First-principles data

crystal, symmetry, case, theory, result
LaYMgO₄, P2₁2₁2₁, -, r²SCAN, density ρ 5.59 g/cm³; E_coh per atom 6.48 eV/atom
Cu₄O, C2/m, -, r²SCAN, volume 12 A^3/atom
TlTiF₅, Pnma, -, r2SCAN+rVV10, magnetic moment per atom 0.0 Bohr magnetons per atom
ScMg3TiSb4, C2/c, no spin, r2SCAN+rVV10, volume 24 A^3/atom
TiSnSi, P21, -, r²SCAN, volume 22 A^3/atom
Hf₃MoN₆, Pna2₁, -, r²SCAN, density ρ 9.15 g/cm³; ΔE vs. competing phases 112 meV per atom; E_coh per atom 6.68 eV/atom
Ni₂PtO₄, Cmmm, -, HSE, computed smallest valence-to-conduction band separation at the same k-point 3.91 eV; density ρ 8.21 g/cm³; ΔE vs. competing phases 12 meV per atom
SiBr, P3̄m1, -, HSE, computed smallest valence-to-conduction band separation at the same k-point 1.88 eV